Crystal	Symmetry	Case	Method	Remark	Result
cubic KNbO<sub>3</sub>	-	+1% (001) biaxial strain	MACE-MPA-0 (machine-learned potential)	-	strain energy 3.044 meV atom⁻¹; ⟨σ<sub>∥</sub>⟩ (tension positive) 3.572 GPa
Ga<sub>3</sub>Al<sub>3</sub>NSb<sub>5</sub>	No. 25	-	r2SCAN	-	electronic density of states near the Fermi level (within about 0.4 eV) 0.107 states/eV per atom
Pb<sub>2</sub>ZrNbO<sub>6</sub>	No. 99	-	LDA	doubtful: it includes the strain energy of another functional's geometry	E − E(P4/mmm) -7.62 meV atom⁻¹
Ti<sub>3</sub>Zr<sub>3</sub>C<sub>4</sub>	No. 156	-	r2SCAN	-	electronic density of states near the Fermi level (within about 0.2 eV) 0.262 states/eV per atom
ZrVN2	R-3m	at 6 GPa	r2SCAN	-	electronic density of states near the Fermi level (within about 0.2 eV) 0.471 states/eV per atom; average Fermi velocity 4.413 10⁵ m/s
B20 CoSi	P213	-1% uniaxial strain along [001]	PBE	-	strain energy 1.026 meV atom⁻¹; longitudinal stress in uniaxial tension (+) or compression (−) -2.990 GPa
Y2ScAlN4	R3m	-	PBEsol	-	a 3.250 angstrom; c 31.52 angstrom; ρ 5.284 g/cm^3; ⟨d<sub>NN</sub>⟩ 2.268 angstrom; shortest bond length from Al to its first coordination sphere 2.174 angstrom; longest center-to-vertex distance in the Al coordination polyhedron 2.187 angstrom
SnSiO<sub>4</sub>	No. 82	-	PBE	-	ΔH<sub>f</sub> -2.03 eV/atom
IrCuF<sub>8</sub>	No. 44	-2.25% strain applied along the [100] axis	PBEsol	-	net magnetic moment μ 0.20 μB per atom
WTiMo2S8	Pmm2	-	optB88-vdW	-	average volume per atom 18.4 A^3/atom
MoVN<sub>2</sub>	No. 25	-	SCAN	-	average volume per atom 9.3 A^3/atom
Ag<sub>5</sub>CuBi<sub>2</sub>	No. 6	-	PBE+D3(BJ)	-	electronic density of states near the Fermi level (within about 0.2 eV) 0.320 states/eV per atom